Calculations on triclinic C23H12F3NO6Te4 in P-1 with rVV10 yield a formation enthalpy of -0.28 eV per atom. With HSE12s, we obtain for tetragonal monostrontium ruthenate in I4/mcm a computed energy gap of 0.00 eV. In experiments on SrRuO3 (phase not stated), the band gap is 0 eV (metallic, no gap). With PBEsol, we obtain for rhombohedral Cu3NiCo4 in R-3m ((10-10)-plane biaxial strain: +0.5%) an atomic volume of 10.8 Å³/atom. Calculations on monoclinic UBa2P2O10 in C2/m ((100)-plane biaxial strain: +0.75%) with DD-PBE0 yield a computed smallest valence-to-conduction band gap at the same k-point of 6.264 eV. Calculations on trigonal HgCd2Se2Te in P3m1 with SCAN yield an optical reflectance for 589 nm light of 28.41 %, a real refractive index (589 nm) of 3.156, an Im(ñ) at 589 nm of 0.602, a real refractive index (193 nm) of 1.819 and an Im(ñ) at 193 nm of 1.624. With r²SCAN, we obtain for Nb2Co2GeSi in Pmc21 an atomic volume of 13.5 Å³/atom. With r²SCAN, we obtain for tetragonal HfAc2N2O2 in I4/mmm an effective mass of electrons of 0.47 m₀. Calculations on Cu2GaAlS2Se2 in C2 with r²SCAN yield a formation enthalpy of -0.75 eV per atom. With rVV10, we obtain for triclinic C4H4TlI3N2 in P-1 an atomic volume of 20.2 Å³/atom. Calculations on tetragonal MnTl2F4 in I4/mmm with r²SCAN yield a density ρ of 7.328 g/cm^3, a mean NN distance of 2.284 Å, an a of 4.202 Å, a c lattice constant of 13.85 Å and a mean distance between the thallium site and the 9 closest atoms of 2.940 Å. Calculations on tetragonal Pd5Pt2Fe3 in P4/mmm with HSE06 (remark: doubtful: it includes the strain energy of another functional's geometry) yield a formation enthalpy of -0.29 eV per atom. Calculations on hexagonal Ge2Bi2Te5 in P-3m1 (under biaxial strain of -2.4% in the (0001) plane, other dimensions fixed) with PBEsol yield a m_h* (harmonic average over directions) of 0.083 m₀. Calculations on orthorhombic GaIn2P2As in Immm with WC yield a N(E) within ~0.2 eV of E_F of 0.540 states/eV per atom. Calculations on monoclinic Zn2Mg2HgSeTe4 in Cm ((010)-plane biaxial strain: +1%) with PBEsol yield an atomic volume of 30.4 Å³/atom. With r²SCAN, we obtain for rhombohedral FeTi4C2N3 in R3m an atomic volume of 9.4 Å³/atom. Calculations on monoclinic C8H7SbO2 in P21 with HSE06+D3(BJ) yield an effective mass of electrons of 1.86 m₀.